| Formula | Symmetry | Case | Functional | Remark | Result |
|---|---|---|---|---|---|
| NaP15 | P-1 | - | r2SCAN+rVV10 | - | K0 26 GPa |
| strontium carbonate | C2/m | - | DFT (r2SCAN) | - | average Bader volume per Sr atom 17.2 Å³; average Bader volume per C atom 3.3 Å³; average Bader volume per O atom 15.5 Å³ |
| ThPtAs | P3m1 | - | DFT (r2SCAN) | - | Th-site Vzz 10.8 ×10²¹ V/m²; EFG asymmetry parameter η at the Th site 0.00; modulus of the thorium nuclear quadrupole coupling e²Qq/h 813 MHz; highest nuclear quadrupole resonance frequency of thorium 244 MHz; As-site Vzz -10.1 ×10²¹ V/m²; EFG asymmetry parameter η at the As site 0.00 |
| melilite-type Be2Dy2GeO7 | - | - | hybrid DFT (HSE06) | 4f levels left out | calculated Eg (direct) 6.34 eV |
| Cr4Ga | I4/m | - | DFT (r2SCAN) | - | calculated E_gap 0.0 eV |
| Ba2Zn3Al4Ge | P-4m2 | - | DFT (r2SCAN) | - | germanium 4s occupation number per atom 1.4; occupied Ge 4s band center relative to the Fermi level -8.59 eV; germanium 4p occupation number per atom 3.2; occupied Ge 4p band center relative to the Fermi level -3.18 eV |
| Pd6In5Ga | Cmmm | - | DFT (r2SCAN) | - | formation enthalpy -0.6 eV/atom |
| Ag2MnO6P | C2/m | - | r2SCAN+U | - | formation enthalpy -1.5 eV/atom |
| VNi3Se2S2 | Cmm2 | - | DFT (r2SCAN) | - | local magnetic moment on Se 0.10 μ_B; local magnetic moment on S 0.09 μ_B |
| InNi2Mg3La2 | Cm | - | DFT (r2SCAN) | - | width of the hyperbolic frequency range 0.00 eV; mean imaginary dielectric constant ε₂ due to interband transitions at wavelengths of 800 to 2500 nm 33 |
| La4GaPS2 | P2/m | - | r2SCAN+rVV10 | - | formation enthalpy -1.8 eV/atom |
| Ni2SbAs | Pbcm | 121Sb Mössbauer spectrum | DFT (r2SCAN) | - | chemical isomer shift of antimony with respect to InSb 0.25 mm/s; eQV_zz(Sb) -4.18 mm/s; Sb-site Vzz 9.53 ×10²¹ V/m²; EFG asymmetry parameter η at the Sb site 0.29 |
| LaNiRhSbAs | P4/nmm | - | DFT (r2SCAN) | - | formation enthalpy -1.0 eV/atom |
| LaCaSr2Se4 | P2/m | - | r2SCAN+rVV10 | - | ε2^inter(0.5 eV) 0.10; ε2^inter(0.75 eV) 0.54; ε2^inter(1 eV) 1.1; ε2^inter(1.25 eV) 0.53; ε2^inter(1.5 eV) 0.92; ε2^inter(2 eV) 0.48 |
| TaTiFeO6 | P4_2nm | - | r2SCAN+U | - | electron band mass 6.10 m_e |
| IrCoSr2 | R3m | - | r2SCAN+rVV10 | - | minimum Co–Ir interatomic distance 2.37 Å; minimum Sr–Co interatomic distance 3.18 Å; minimum Sr–Ir interatomic distance 3.18 Å |